DFT results

| compound | symmetry | system | functional | remark | substitution energy E<sub>sub</sub> [eV] |
|---|---|---|---|---|---|
| lanthanum hexaboride (LaB<sub>6</sub>) | Pm-3m | substitutional N on the B site, 1 in 24 | DFT-PBEsol | - | 2.37 |
| Cd3Zn2S3Se2 | Cm | P substituting for S (next to 1 Cd and 3 Zn), 1 in 9 | MACE-MPA-0 (machine-learned potential) | - | 1.29 |
| TiMoS<sub>3</sub>Te | P3m1 | substitutional Fe on the Ti site, 1 in 4 | rev-vdW-DF2 | doubtful | 1.48 |
| ScZnInO<sub>4</sub> | R3m | substitutional Si on the In site, 1 in 4 | PET-OMat-S+D3(BJ) (machine-learned potential) | - | -0.54 |
| CdInAlO<sub>4</sub> | R3m | substitutional Pb on the In site, under +1.5% of biaxial strain in the (0001) plane (on the ordered crystal's own axes), 1 in 4 | SevenNet-0 (machine-learned potential) | - | 2.19 |
| Ta<sub>6</sub>CN<sub>2</sub> | P-31m | substitutional S on the N site, 1 in 6 | DFT-PBEsol | doubtful: it includes the strain energy of another functional's geometry | 3.32 |
| PbAl2O4 | Ama2 | Si substituting for Al, 1 in 12 | WC | doubtful: it includes the strain energy of another functional's geometry | 1.63 |
| WMoS2Se2 | P3m1 | Te substituting for S (next to 3 Mo), 1 in 8 | DFT (r2SCAN) | doubtful: it includes the strain energy of another functional's geometry | 1.05 |
| Zr<sub>3</sub>Si<sub>3</sub>N<sub>8</sub> | R3 | substitutional S on the N site (next to 3 Si), 1 in 16 | MACE-MPA-0 (machine-learned potential) | - | 0.44 |
| Y<sub>2</sub>Ni<sub>2</sub>SiTe | R3m | substitutional Hf on the Y site (site 1 of 2), 1 in 8 | DFT-PBEsol | doubtful: it includes the strain energy of another functional's geometry | 0.59 |
| In<sub>2</sub>AlGaP<sub>2</sub>As<sub>2</sub> | Fmm2 | substitutional Sn on the Al site, 1 in 4 | DFT (r2SCAN) | doubtful | 1.98 |
| Mg<sub>3</sub>Zn<sub>3</sub>S<sub>5</sub>Se | P3m1 | substitutional Hg on the Zn site (site 3 of 3), 1 in 9 | DFT-PBEsol | - | 1.20 |